First-principles data

[HSE06] GaRuSr2N [P4/mmm]: electronic DOS in a window of about ±0.4 eV centered on the Fermi energy = 0.398 states/eV per atom
[r2SCAN+rVV10] Pt4CaSi2 [P42/mnm]: electronic DOS in a window of about ±0.4 eV centered on the Fermi energy = 0.401 states/eV per atom
[OFR2] Ag4CuIn [Cm], neutral H interstitial, 36-atom cell: electronic DOS in a window of about ±0.4 eV centered on the Fermi energy = 0.269 states/eV per atom
[r2SCAN] Pt2Te3 [R-3m]: electronic DOS in a window of about ±0.4 eV centered on the Fermi energy = 0.297 states/eV per atom
[PBEsol] MoTa3Si2 [Fmm2], neutral V_Ta defect (next to 3 Mo, 4 Si and 8 Ta), 36 atoms/cell: electronic DOS in a window of about ±0.4 eV centered on the Fermi energy = 0.661 states/eV per atom
[PBEsol] YB [Cmcm], neutral H_i defect, 36 atoms/cell: electronic DOS in a window of about ±0.4 eV centered on the Fermi energy = 0.646 states/eV per atom
[rSCAN] LiZrCu4 [F-43m]: electronic DOS in a window of about ±0.4 eV centered on the Fermi energy = 0.511 states/eV per atom
[r2SCAN] VTiZrN3 [P3m1], Hf_Zr defect, 1-in-4 replacement (remark: doubtful: the cells may differ in a second way, such as a distortion that only some of them made, so their differences needn't come from the stated change): electronic DOS in a window of about ±0.4 eV centered on the Fermi energy = 0.490 states/eV per atom